Calculated properties

With r²SCAN+rVV10, we obtain for a 6-atom Ru cluster on Si(111), with one CH3 on each top Si atom (lowest form found, unreacted with the surface) (remark: this method missed its lab check; may include a change of the surface itself; an atom lies within the surface; the lowest form lies wholly beneath the top layer; the flat form isn't level) an energy per atom relative to the bulk metal of 0.52 eV, a binding energy per atom against free atoms (positive if bound) of 6.15 eV, an energy to split into adsorbed clusters of 4 and 2 atoms of 3.09 eV and an energy to split into adsorbed clusters of 3 and 3 atoms of 3.73 eV.
With DFT-PBEsol, we obtain for the Re_n cluster (n = 2) adsorbed on a 1T-phase SnS2 monolayer (most stable structure found, including reactions with the surface) (remark: the same calculation in r2SCAN+rVV10 missed its lab check; it reacts with the surface, and a lower structure may well be missing) an energy per atom relative to the bulk metal of 1.91 eV and a binding energy per atom against free atoms (positive if bound) of 6.87 eV.
Calculations on a cluster of 2 cobalt atoms on hydroxylated monoclinic HfO2(-111) with terminal and bridging OH densities of 2.3 and 2.3 per nm² (lowest-lying isomer found, unreacted with the support) with r²SCAN+rVV10 (remark: this method missed its lab check; the reference is hcp Co, though this method puts fcc lower) yield an energy per atom relative to the bulk metal of 2.21 eV.
Calculations on a 2-atom Co cluster on bare Si0.5Ge0.5(100) (p(2×2), tilted dimers) (most stable structure found, including reactions with the surface) with r²SCAN+rVV10 (remark: this method missed its lab check; an atom lies within the surface; it reacts with the surface, and a lower structure may well be missing; the reference is hcp Co, though this method puts fcc lower) yield an energy per atom relative to the bulk metal of 0.37 eV.